| Crystal | Symmetry | Theory | Remark | ΔEf [eV atom⁻¹] | measured |
|---|---|---|---|---|---|
| AlFeO3 | Amm2 | optB88-vdW | not the ground state; doubtful: it includes the strain energy of another functional's geometry | -2.13 | - |
| TaPdCu4 | F-43m | r2SCAN+SOC | doubtful: it includes the strain energy of another functional's geometry | -0.09 | - |
| Zn2SiO4 | I-42d | DFT-r2SCAN | - | -2.25 | Zn2SiO4 (willemite, R-3): formation enthalpy = -1645 kJ/mol (298 K) |
| LaPt2Cd2 | I4/mmm | DFT-r2SCAN | - | -0.79 | - |